{"formula": "LiScBiNbO6", "sg": "Pm", "xc": "GGA-PBEsol", "remark": "doubtful", "electron effective mass [m_e]": 1.50}
{"formula": "tetragonal perovskite HfO₃Sr", "xc": "r²SCAN", "electron effective mass [m_e]": 0.61}